Simulation summary

formula; system; method; remark; log10 of the net rate per site in s⁻¹, ignoring competing reactions (150 °C); log10 of the net rate per site in s⁻¹, ignoring competing reactions (250 °C); log10 of the net rate per site in s⁻¹, ignoring competing reactions (350 °C); log10 of the net rate per site in s⁻¹, ignoring competing reactions (450 °C)
dried non-crystalline SiO2 featuring exposed, strained Si sites and free OH groups at an areal density of 1.4 nm⁻²; "reaction PH2(tBu) → C4H10P* + H* (by P-H scission, with the H going to the surface's O, opening one of the surface's Si-O bonds; PH2(tBu) = (tert-butyl)phosphine), 1.45 nm² cell, gas at 10 Pa"; transition-state theory on optB88-vdW//r2SCAN+rVV10; "r2SCAN+rVV10 missed its lab check on sticking probabilities; one patch of a glass that a learned potential made; the product can fall back, so it assumes a further step that takes 1 s; the slab has a lower form"; 0.9; -0.5; -2.5; -4.0